the reaction IrCp(CO)2* → Ir(CO)2* + (Cp)* on Ir(211) precovered with 7.7 O per nm², 1.82 nm² cell by harmonic transition-state theory on r2SCAN+rVV10//rev-vdW-DF2 (remark: the same calculation in rev-vdW-DF2 missed its lab check on clean surfaces' barriers; an adsorbed state may be short-lived; the barrier may be too high, as the path starts above the reactants' lowest state; no saddle was found on the path; may be too fast, as any rise to the separated fragments isn't counted) => log10(kf/s⁻¹) at 200 °C 10.5, log10(kf/s⁻¹) at 300 °C 11.1, log10(kf/s⁻¹) at 400 °C 11.6
reaction Rh(MeCp)(chd)* → Rh(MeCp)* + chd* on Rh(211) precovered with 11.2 H per nm², 1.78 nm² cell, chd: 1,3-cyclohexadiene by harmonic transition-state theory on RPBE//rev-vdW-DF2 (remark: an adsorbate's ring lies on the surface, and has nearly left its metal; DFT didn't follow the whole path; an earlier saddle may be higher; may be too fast, as any rise to the separated fragments isn't counted; the reactant is unbound in this method, so this means little) => log10(kf/s⁻¹) at 200 °C 3.3, log10(kf/s⁻¹) at 300 °C 4.9, log10(kf/s⁻¹) at 400 °C 6.0
reaction Mo(CH2CHCH2)Cp(CO)2* → Mo(CH2CHCH2)(CO)2* + (Cp)* on Mo(321) precovered with 1.8 CH2CHCH2 per nm², 1.67 nm² cell by harmonic transition-state theory on RPBE//rev-vdW-DF2 (remark: the layer rearranges into a higher form than its reference, and a lower one may exist; an adsorbate's ring lies on the surface, and has nearly left its metal; the search may have missed a lower arrangement of the layer; may be too fast, as any rise to the separated fragments isn't counted) => log10(kf/s⁻¹) at 200 °C 6.0, log10(kf/s⁻¹) at 300 °C 7.3, log10(kf/s⁻¹) at 400 °C 8.2
reaction Ru(chd)(CO)3* → Ru(CO)3* + chd* on Ru(10-15) precovered with 5.9 O per nm², 1.69 nm² cell, chd: 1,3-cyclohexadiene by harmonic transition-state theory on RPBE//rev-vdW-DF2 (remark: a ligand is bound by another atom than usual; the layer rearranges into a higher form than its reference, and a lower one may exist; an adsorbed state may be short-lived; the barrier may be far too high, as the path may not begin at the reactant's lowest pose; the search may have missed a lower arrangement of the layer; DFT didn't follow the whole path; may be too fast, as any rise to the separated fragments isn't counted; the reactant is unbound in this method, so this means little) => log10(kf/s⁻¹) at 200 °C 1.3, log10(kf/s⁻¹) at 300 °C 3.6, log10(kf/s⁻¹) at 400 °C 5.2